{"formula": "film of V3Si on Si(110), with Sc segregated at the interface", "xc": "r2SCAN with HSE06 band edges", "remark": "this method failed its lab check", "electron Schottky barrier [eV]": 0.34, "hole Schottky barrier [eV]": 0.77}
{"formula": "film of LaZn5 on ZnO(10-10)", "xc": "r2SCAN with HSE06 band edges", "remark": "this method failed its lab check", "electron Schottky barrier [eV]": -0.23, "hole Schottky barrier [eV]": 2.73}
{"formula": "substitutional Sb on the Si site at the C54-TiSi2(010)/Si(001) interface", "case": "2D concentration of 1.35×10¹⁴ atoms per cm²", "xc": "r2SCAN", "remark": "an idealized interface; this method failed its lab check", "n-type Schottky barrier Φ_Bn [eV]": 0.17, "hole barrier height [eV]": 0.61}
{"formula": "film of Nb3Au on 3C-SiC(001)", "xc": "r2SCAN with HSE06 band edges", "remark": "this method failed its lab check", "electron Schottky barrier [eV]": 0.69, "hole Schottky barrier [eV]": 1.53}
{"formula": "Fm-3m Ir(110) on Pnma NdRhO3(100)", "xc": "r2SCAN+rVV10 with HSE06 band edges", "remark": "this method failed a lab check: a barrier's change between two metals on one substrate; 4f levels left out", "electron Schottky barrier [eV]": 1.13, "hole Schottky barrier [eV]": 1.13}
{"formula": "TiRu(110)/monoclinic Al2O3(100) interface", "xc": "r2SCAN+rVV10 with HSE06 band edges", "remark": "this method failed a lab check: a barrier's change between two metals on one substrate", "electron Schottky barrier [eV]": 1.95, "hole Schottky barrier [eV]": 4.68}
{"formula": "In(101)/SrGa2Te4(010) interface", "xc": "r2SCAN+rVV10 with HSE06 band edges", "remark": "this method failed a lab check: a barrier's change between two metals on one substrate", "electron Schottky barrier [eV]": 0.01, "hole Schottky barrier [eV]": 0.84}
{"formula": "film of TaV2 on GaP(110)", "xc": "r2SCAN with HSE06 band edges", "remark": "this method failed its lab check", "electron Schottky barrier [eV]": 1.09, "hole Schottky barrier [eV]": 1.15}